r²SCAN+rVV10 run on NaSnP [P6_3mc], at T = 600 K finished: κL = 1.8 W/m·K, κ_lat without phonon-isotope scattering = 1.8 W/m·K, lattice thermal conductivity at a crystallite size of 100 nm = 1.5 W/m·K, lattice heat diffusivity = 1.1 mm²/s, volumetric heat capacity at constant volume = 1.62 MJ/(m³ K), Cv-weighted anharmonic phonon linewidth as % of frequency = 7.2